DFT results

Compound	Symmetry	System	Functional	Remark	Result	measured
TiSiC2	Pmc21, #26	-	DFT (r2SCAN)	-	crystallographic density D_x 3.623 g/cm^3; mean NN distance 1.909 Å; cell length a 3.233 Å; cell length b 5.875 Å; unit-cell parameter c 4.824 Å; average nearest-neighbor distance at the 4-coordinate Ti site 2.052 Å	-
Zr3CrAl3Si2	P-62m, #189	-	DFT (r2SCAN)	-	crystallographic density D_x 5.027 g/cm^3; mean NN distance 2.652 Å; cell length a 6.608 Å; unit-cell parameter c 4.043 Å; average nearest-neighbor distance at the 9-coordinate Cr site 2.654 Å	-
ordered Zr0.25Hf0.75S0.25Se1.75	Cm, #8	-	r²SCAN+rVV10	-	crystallographic density D_x 6.712 g/cm^3; mean NN distance 2.637 Å; cell length a 25.54 Å; cell length b 3.744 Å; unit-cell parameter c 6.483 Å; angle β between the conventional lattice vectors a and c 104.7 °	-
Cd3AlGa2Bi3Te3	Cm	Cm order with 56% unlike pairs	DFT (r2SCAN)	-	crystallographic density D_x 6.224 g/cm^3; mean NN distance 2.739 Å; cell length a 15.28 Å; cell length b 13.67 Å; unit-cell parameter c 7.850 Å; angle β between the conventional lattice vectors a and c 100.0 °	-
LiNCO	R3m, #160	-	DFT (PBEsol)	-	crystallographic density D_x 1.901 g/cm^3; mean NN distance 1.438 Å; cell length a 3.223 Å; unit-cell parameter c 14.26 Å; average nearest-neighbor distance at the 6-coordinate Li site 2.199 Å	-
C2F3N	P21/c, #14	external pressure of 1.5 GPa	r²SCAN+D3(BJ)	-	crystallographic density D_x 2.079 g/cm^3; mean NN distance 1.268 Å; d_avg (F site to first-shell neighbours) 1.329 Å	-
stannite BeCu2SnSe4	I-42m	-	DFT (r2SCAN)	-	crystallographic density D_x 5.503 g/cm^3; mean NN distance 2.341 Å; cell length a 5.525 Å; unit-cell parameter c 11.28 Å; average nearest-neighbor distance at the 4-coordinate Sn site 2.591 Å	-
UAs	P63/mmc	-	DFT (PBEsol)	-	crystallographic density D_x 8.951 g/cm^3; mean NN distance 2.800 Å; cell length a 4.849 Å; unit-cell parameter c 5.702 Å; d_min(U–any atom) 2.800 Å	UAs (face-centred cubic, Fm-3m): density = 10.77 g/cm³
Ne	Fm-3m	-	HSE06+D3	doubtful: two programs disagree under rVV10	crystallographic density D_x 1.856 g/cm^3; mean NN distance 2.945 Å; cell length a 4.164 Å; average nearest-neighbor distance at the 12-coordinate Ne site 2.945 Å	Ne (solid, Fm-3m): density = 1444 kg/m³ (solid at melting point)
AlGaSnBi2	P42/mmc, #131	-	DFT (PBEsol)	-	crystallographic density D_x 8.265 g/cm^3; mean NN distance 2.995 Å; cell length a 3.811 Å; unit-cell parameter c 17.52 Å	-
C2HgN2Te2	Cmce	-	r²SCAN+D3(BJ)	-	crystallographic density D_x 4.929 g/cm^3; mean NN distance 1.705 Å; cell length a 6.495 Å; cell length b 13.72 Å; unit-cell parameter c 7.679 Å; d_avg (Te site to first-shell neighbours) 2.622 Å	-
MgZn3Hg2S2Se4	Cm, #8	-	DFT (r2SCAN)	-	crystallographic density D_x 5.713 g/cm^3; mean NN distance 2.451 Å; cell length a 21.37 Å; cell length b 4.058 Å; unit-cell parameter c 6.715 Å; angle β between the conventional lattice vectors a and c 90.07 °	-